{"formula": "C26H34N4", "sg": "P-1", "case": "at 3 GPa", "xc": "r2SCAN+D3(BJ)", "remark": "doubtful: the cell isn't fully relaxed", "calculated band gap [eV]": 1.5}
{"formula": "AlWO4", "sg": "C2/m", "case": "+2.4% biaxial (001) strain at constant perpendicular cell length", "xc": "MACE-MPA-0+D3(BJ) (machine-learned potential)", "remark": "doubtful", "strain energy [meV atom⁻¹]": 15.42, "⟨σ∥⟩ (tension positive) [GPa]": 9.526}
{"formula": "GaScRbF7", "sg": "Amm2", "case": "-2.4% strain applied along the [001] axis", "xc": "MACE-MPA-0 (machine-learned potential)", "atomic volume [Å3/atom]": 14}
{"formula": "Pb2AgAu2Ni3", "sg": "Amm2", "xc": "PET-OMat-S (machine-learned potential)", "remark": "without LO-TO splitting", "highest-frequency Γ mode without LO–TO splitting [1/cm]": 242}
{"formula": "CdTl2ZnF6", "sg": "P4/mmm", "case": "at 3 GPa", "xc": "HSE", "a [angstrom]": 4.290, "unit cell dimension c [angstrom]": 8.446, "density ρ [g/cm³]": 7.485, "nearest-neighbor distance averaged over all atoms [angstrom]": 2.245}
{"formula": "B2 cobalt monosilicide", "case": "ε_biax = -4.5% in the (001) plane", "xc": "r²SCAN", "net spin moment [μ_B/atom]": 0.3}
{"formula": "Mg2CuGaSe4", "sg": "I-4", "case": "at 6 GPa", "xc": "r²SCAN", "electron effective mass m* [m₀]": 0.19}
{"formula": "Al4Co5Ge", "sg": "P4/mmm", "xc": "PET-OMat-S (machine-learned potential)", "minimum optical phonon frequency ω_min at the Γ point (imaginary modes negative) [1/cm]": 86.97}
{"formula": "RhCuF6", "sg": "C2/m", "case": "C2/m order with 100% unlike pairs", "xc": "rVV10", "atomic volume [Å3/atom]": 13}
{"formula": "TaNbC2", "sg": "C2/m", "xc": "rVV10", "D(E) averaged from about 0.4 eV below to about 0.4 eV above EF [states/eV per atom]": 0.347}
{"formula": "SnCd2MgS4", "sg": "Imm2", "xc": "HSE", "threshold energy for strong absorption (10 per micrometer) [eV]": 2.447, "R at 589 nm [%]": 24.05, "589 nm refractive index": 2.889, "optical extinction coefficient at a wavelength of 589 nm": 0.301, "193 nm refractive index": 1.787, "optical extinction coefficient at a wavelength of 193 nm": 1.660}
{"formula": "Li4CoY5", "sg": "P4/mmm", "xc": "GGA-PBEsol", "net spin moment [μ_B/atom]": 0.1}